First-principles data

formula  symmetry  theory  remark  formation enthalpy [eV atom⁻¹]
ScRhPdCu  Pmmm  LDA  doubtful: it includes the strain energy of another functional's geometry  -0.66